First-principles data

Calculations on AlPtYGe [Cmcm, no. 63] (on the lattice of LaPtAlGe) with DFT-r2SCAN yield a mean density of states in a window of roughly ±0.2 eV centred on E_F of 0.566 states/eV per atom.

Calculations on Nb5Ni [Cmmm] (+2% uniaxial strain along [001], other dimensions held) with DFT-PBEsol yield a calculated E_g of 0.00 eV.

With DFT-r2SCAN, we obtain for Al₂CaTe₄ [I422, no. 97] a calculated E_g of 1.78 eV.

With DFT-PBEsol, we obtain for Al₅IrFe₄ [P4/mmm, no. 123] a net spin moment of 0.25 μB/atom.

Calculations on Au₃Li₂Gd [P4/mmm, no. 123] with PBEsol+SOC yield a net spin moment of 1.18 μB/atom.

With SevenNet-0 (machine-learned potential), we obtain for TaHfNb₂C₂N₂ [C2/m, no. 12] an E_form of -0.97 eV atom⁻¹.

With vdW-DF-cx, we obtain for bromoform (CHBr₃) [P6₃, no. 173] (at 4 GPa) an electron effective mass m* of 6.24 m_0.

With MACE-MPA-0 (machine-learned potential), we obtain for Ir₂ScHf [P4₂/mmc, no. 131] (remark: doubtful: the cell is unstable against strain in DFT) an incompressibility of 166 GPa.

With RPA@r²SCAN, we obtain for RuWTi₂N₄ [P6̄m2, no. 187] an E_form of -0.66 eV atom⁻¹.

Calculations on SnLa₂BaO₆ [R3̄, no. 148] with SG4 yield a θ_D^el of 327.0 K.

With revTPSS, we obtain for PbCO3 [Pmmn] (at 2 GPa) (remark: doubtful) a directional harmonic mean hole mass ⟨1/m_h*⟩⁻¹ of 2.480 m_0.

Calculations on Sn₃Pb₃SSe₅ [P3m1, no. 156] with PET-OMat-S (machine-learned potential) yield an E_form of -0.50 eV atom⁻¹.